Computed values

At the DFT-PBEsol level, the (100) surface of Ga4AlSb5 (I-4) (4.8 Å film) shows a surface energy of 0.79 J/m2.